With r2SCAN meta-GGA, we obtain for a Ga atom (bonded to 4 O; 3.35 Å from the defect) at interstitial H (charge +1; as a hydroxyl; nearest metals Ga at 2.5 Å, Ga at 2.6 Å, Ga at 2.7 Å, Zn at 2.9 Å and Ga at 2.9 Å) in amorphous Ga-Zn oxide (Ga:Zn = 2:1) (remark: not checked against measurements; a learned potential made the glass; includes a lasting rearrangement of the glass; without the cell's charged background, about 0.2 eV higher per unit of positive charge; with the core hole its sign may differ) an initial-state Ga 1s binding-energy shift (relative to its element's mean in the defect-free film) of 0.11 eV and an initial-state Ga 1s binding-energy shift (relative to the same atom without the defect) of 0.16 eV.

Calculations on a Ga atom (neighbours O at 1.83, 1.86 and 1.87 Å; H at 1.55 Å; nearest metal Ga at 3.04 Å; 1.55 Å from the defect) at an O vacancy with one H 2.9 Å away (charge -1; as H on metal; the missing O was bonded to 3 Ga; the metals nearest to the vacant site are Ga at 1.3 Å, Ga at 1.6 Å, Ga at 2.6 Å, Ga at 3.5 Å and Ga at 3.5 Å) in Ga2O3 in the amorphous phase with r2SCAN meta-GGA (remark: not checked against measurements; a learned potential made the glass; metals trap two of the electrons; without the cell's charged background, about 0.2 eV higher per unit of positive charge; with the core hole its sign may differ) yield an initial-state Ga 1s binding-energy shift (relative to its element's mean in the defect-free film) of 0.20 eV and an initial-state Ga 1s binding-energy shift (relative to the same atom without the defect) of 0.12 eV.